crystal, system, method, remark, net Ru deposition per ALD cycle at 100 °C [atoms/nm²], net Ru deposition per ALD cycle at 200 °C [atoms/nm²], net Ru deposition per ALD cycle at 300 °C [atoms/nm²], net Ru deposition per ALD cycle at 400 °C [atoms/nm²]
"thermal ALD of Ru on Ru(0001) from Ru(hfac)2(CO)2, then O2, then NH3", "doses: 10 Pa for 2 s then 100 Pa for 10 s then 100 Pa for 10 s, with 5 s purges, hfac: hexafluoroacetylacetonate", a mean-field microkinetic model on r2SCAN+rVV10//rev-vdW-DF2 (worse than guessing on published processes), "this model missed its lab check; the model has no sink for the precursor's carbon, so any that stays limits growth; no growth of Ru, with solid RuO2 favoured; that may be false, as this functional puts deposition too far uphill", 0.00, 0.00, 0.00, 0.00